alpha-Al<sub>2</sub>O<sub>3</sub>, O-site N, charge 0, spin 1/2, about C2 symmetry, nucleus: Al with 5 O at 1.86 to 2.00 Å and 1 N at 1.89 Å, 1.89 Å from the atom with the most spin, mean of 2 alike | r²SCAN on HSE06 geometries (remark: the isotropic part lacks core polarization) | isotropic hyperfine parameter a for ²⁷Al: -22.3 MHz | ²⁷Al anisotropic hyperfine constant b (A∥ = a + 2b): 1.44 MHz